DFT results

compound & case & theory & remark & IR intensity per cell with the field normal to the surface [km/mol] \\
\hline
amorphous SiO2 with 4.1 OH per nm² & band of the antisymmetric C-H stretch of CH3 bonded to C (4 modes per cell) at the reacting site before the step O-H* + (O)2Hf(NEtMe)2* → (O)3Hf(NEtMe)* + HNEtMe (earlier: Hf(NEtMe)4 binds at O-H and loses NEtMe as HNEtMe, then the grafted group loses NEtMe as HNEtMe to another O-H), 1.5 nm² cell & rev-vdW-DF2 & not checked against measurements; one small patch, and a learned potential made the glass & 9.0 \\